DFT results

monoclinic Zr2Rh4In3 [C2/m, No. 12] | r2SCAN | mean interband ε2 from 800 to 2500 nm 25
rhombohedral Mg2Ti5C3 [R-3m, No. 166] | r2SCAN | mean interband ε2 from 800 to 2500 nm 26
Y2ScIr2 [C2/m] | r2SCAN | mean interband ε2 from 800 to 2500 nm 36
triclinic BiSbP [P-1, No. 2] | r²SCAN+rVV10 | mean interband ε2 from 800 to 2500 nm 33
tetragonal Sr2CuGa3Al4 [P-4m2, No. 115] | r2SCAN | mean interband ε2 from 800 to 2500 nm 27
orthorhombic Ti2RhGa [Cmmm, No. 65] | r2SCAN | mean interband ε2 from 800 to 2500 nm 35
monoclinic Sc8MgC5 [C2/m, No. 12] | r2SCAN | mean interband ε2 from 800 to 2500 nm 16
rhombohedral AuSn3Te4 [R3m, No. 160] | r²SCAN+rVV10 | mean interband ε2 from 800 to 2500 nm 21
Cu2Au8Al3 [Cmmm] | r2SCAN | mean interband ε2 from 800 to 2500 nm 56
orthorhombic Ti3RhN [Cmcm, No. 63] | r2SCAN | mean interband ε2 from 800 to 2500 nm 46
orthorhombic CaLa2Pd4As4 [Pmmm, No. 47] | r2SCAN | mean interband ε2 from 800 to 2500 nm 22
orthorhombic Ti4GaN2 [Cmcm, No. 63] | r2SCAN | mean interband ε2 from 800 to 2500 nm 36
hexagonal Pt9Ga3B4 [P-62c, No. 190] | r2SCAN | mean interband ε2 from 800 to 2500 nm 31
Zr2Pd3 [Cmcm] | r2SCAN | mean interband ε2 from 800 to 2500 nm 33
tetragonal BaCuAgSb2 [P4/nmm, No. 129] | r²SCAN+rVV10 | mean interband ε2 from 800 to 2500 nm 15
hexagonal Ca7Mg6Si14 [P6/mmm, No. 191] | r2SCAN | mean interband ε2 from 800 to 2500 nm 8.8